First-principles data

Ge3Si3C4 (Imm2) / r²SCAN / distance from C to its farthest first-shell neighbor 2.009 Å
intermetallic Co9Cu5 (Amm2) / MEAM (force field) / lowest zone-center optical phonon frequency (negative if imaginary) 101.2 cm-1